Q: What does r²SCAN on HSE06 geometries give for a Zn vacancy adjacent to Mg substituting for Zn (V(Zn)–Mg(Zn)) in IGZO (P2/m) (Ga and Zn ordered in rows, charge -1, spin 1/2, about C1 symmetry, nucleus: Zn with 4 O at 1.97 to 1.99 Å, 1.99 Å from the atom with the most spin) (remark: this charge is never the stable one; the isotropic part lacks core polarization)?
A: The isotropic hyperfine coupling constant of ⁶⁷Zn is -16.1 MHz and the Zn-67 anisotropic HFCC A_dip (A∥ = A_iso + 2A_dip) is -1.63 MHz.

Task: estimate the r²SCAN on HSE06 geometries result for an O vacancy adjacent to Cu substituting for Zn (V(O)–Cu(Zn)) in zinc(II) oxide (charge +2, spin 1/2, about Cs symmetry, nucleus: Zn with 4 O at 1.96 to 2.02 Å, 3.09 Å from the atom with the most spin, mean of 2 alike) (remark: the isotropic part lacks core polarization).
Answer: isotropic hyperfine coupling constant of ⁶⁷Zn -2.96 MHz and Zn-67 anisotropic HFCC A_dip (A∥ = A_iso + 2A_dip) -0.43 MHz